Simulation summary

Crystal; Case; Method; Remark; Result
gaseous PdOBr⁻; triplet, anion of: bromooxopalladium; ωB97X-D3(BJ); -; "Hirshfeld atomic charge of Pd 0.20 e; Hirshfeld atomic charge of O -0.53 e; Hirshfeld atomic charge of Br -0.66 e; Hirshfeld Nα − Nβ for the Pd atom 0.91; Hirshfeld Nα − Nβ for the O atom 1.01; Hirshfeld Nα − Nβ for the Br atom 0.08"
the reaction CHCHC(O)CHCCHC* → CCHCCHCO* + C2H2* on Ni(111); -; r²SCAN+rVV10//rev-vdW-DF2; not checked against measurements; ΔE_rxn (species adsorbed separately) -0.30 eV